Calculated properties

Formula	Symmetry	Case	Method	Result
NbNBr	P3m1, no. 156	ultrathin sheet, 3 layers	PBE+D3(BJ)	avg. NN distance r_NN 2.277 angstrom; distance between the outermost atomic planes 13.79 angstrom; mean layer spacing 5.535 angstrom
Cd2SiO4	Pbam, no. 55	-	GGA-PBE	lattice parameter along the a axis 5.490 angstrom; unit-cell parameter b 9.742 angstrom; length of lattice vector c 2.948 angstrom; density 6.675 g/cm³; avg. NN distance r_NN 1.960 angstrom; minimum atomic pair distance r_min 1.775 angstrom